{"compound": "Rb2Lu3SbS4", "space_group": "R-3m", "method": "r2SCAN meta-GGA", "energy change ΔE on giving off solid S [eV atom⁻¹]": 4.16, "weight loss as sulfur in the first decomposition step [%]": 4.5}
{"compound": "Sr2TiReO6", "space_group": "I4/m", "method": "r2SCAN+U", "volumetric mass density [g/cm^3]": 6.85, "ΔE vs. competing phases [meV/atom]": 22}